Computed values

Within derived from AMSET without the carriers' screening of phonons (r2SCAN's bands fitted to HSE06's, with spin-orbit coupling), and from the phonons' Boltzmann equation (r2SCAN+U), LuCuO3 (space group Pnma) is found to have a peak p-type ZT at 600 K with the lattice thermal conductivity scaled from 300 K of 0.060.
Within derived from AMSET without the carriers' screening of phonons (r2SCAN's bands fitted to HSE06's, with spin-orbit coupling), and from the phonons' Boltzmann equation (r2SCAN), RaTaNbSe4 (space group Pbcm) (temperature: 300) is found to have a peak p-type ZT at 600 K with the lattice thermal conductivity scaled from 300 K of 0.5.
Ru2ZnIn4Sn (space group P4_2/m) (temperature: 600, bands: hse06, carriers: holes, doping: 19) was studied in derived from AMSET without the carriers' screening of phonons (r2SCAN's bands fitted to HSE06's, with spin-orbit coupling), and from the phonons' Boltzmann equation (r2SCAN), where its peak p-type ZT at 600 K with the lattice thermal conductivity scaled from 300 K equals 0.84.
MgNb2Co3Sb3 (space group Imm2) (temperature: 300) was studied in derived from AMSET without the carriers' screening of phonons (r2SCAN's bands fitted to HSE06's, with spin-orbit coupling), and from the phonons' Boltzmann equation (r2SCAN), where its peak p-type ZT at 600 K with the lattice thermal conductivity scaled from 300 K equals 0.14.
Within derived from AMSET without the carriers' screening of phonons (r2SCAN's bands fitted to HSE06's, with spin-orbit coupling), and from the phonons' Boltzmann equation (r2SCAN), rhombohedral LaWN3 (temperature: 300) is found to have a peak p-type ZT at 600 K with the lattice thermal conductivity scaled from 300 K of 0.19.
beta-RuP4 (space group P-1) (temperature: 300) was studied in derived from AMSET without the carriers' screening of phonons (r2SCAN's bands fitted to HSE06's, with spin-orbit coupling), and from the phonons' Boltzmann equation (r2SCAN), where its peak p-type ZT at 600 K with the lattice thermal conductivity scaled from 300 K equals 0.17.
Cu2ZnGeTe4 (space group Pc) (temperature: 300) was studied in derived from AMSET without the carriers' screening of phonons (r2SCAN's bands fitted to HSE06's, with spin-orbit coupling), and from the phonons' Boltzmann equation (r2SCAN+rVV10), where its peak p-type ZT at 600 K with the lattice thermal conductivity scaled from 300 K equals 0.41.